First-principles data

* SiOCH model surface of methylated a-SiO$_{2}$ (2.8 Si-CH$_{3}$/nm², 1.4 OH/nm²), reaction [CHO2]* + Ru(EtCp)2 → EtCp* + [CHO2]Ru(EtCp) (Ru(EtCp)2 = bis(ethylcyclopentadienyl)ruthenium) at a full inhibitor layer of HCOOH (bound by HCOOH + OH* → CHO2* + H2O; 1.4 per nm²), less one molecule per cell,, A = 1.45 nm² per cell: rev-vdW-DF2//r2SCAN+rVV10 (remark: not checked against measurements; from a constrained structure, not a true saddle; one patch of a glass that a learned potential made; the slab may have a lower form) transition-state energy (relative to the separated reactants) 2.80 eV, activation barrier (from the adsorbed state) 3.39 eV
* amorphous HfO2 with 6.7 OH per nm², reaction O-H* + HfCp2Me2 → O-Hf(C5H5)2Me* + CH4 (HfCp2Me2 = bis(cyclopentadienyl)dimethylhafnium) at a full inhibitor layer of trimethoxy(propyl)silane (bound by Si(nPr)(OMe)3 + H* → SiC5H13O2* + CH4O; 2.5 per nm²), less one molecule per cell,, 1.19 nm² cell: rev-vdW-DF2//r2SCAN+rVV10 (remark: not checked against measurements; one patch of a glass that a learned potential made) transition-state energy (relative to the separated reactants) 0.56 eV, activation barrier (from the adsorbed state) 1.48 eV, shift of the transition-state energy by the inhibitor (inhibited less uninhibited surface, each at its best site) 0.83 eV, reaction energy (from the separated reactants to the adsorbed products) -1.40 eV, reaction energy (from the separated reactants to the separated products) -1.59 eV